| crystal | space group | theory | result |
|---|---|---|---|
| CsCl-type TiNi | - | BEEF-vdW | spin moment at the Ti site 0.00 μB; spin moment at the Ni site 0.00 μB |
| C14 TiCr2 | P63/mmc | r2SCAN+D3 | spin moment at the Ti site 0.00 μB; spin moment at the Cr site 0.00 μB |
| η-carbide-type Ti4Ni2O | - | AM05 | spin moment at the Ti site 0.00 μB; spin moment at the Ni site 0.00 μB |
| hexagonal Ga1 Ti2 | P6_3/mmc | HSE06+D3 | spin moment at the Ti site 1.28 μB |
| tetragonal Au2 Ti1 | I4/mmm | revPBE | spin moment at the Ti site 0.52 μB |
| gamma-TiAl | P4/mmm | r2SCAN+rVV10 | spin moment at the Ti site 0.31 μB |
| CdI2-type TiCl2 | - | r2SCANh | spin moment at the Ti site 1.51 μB |
| half-Heusler TiNiSb | - | BEEF-vdW | spin moment at the Ti site 0.00 μB |
| hexagonal Ge3 Ti5 | P6_3/mcm | revTPSS | spin moment at the Ti site 0.00 μB |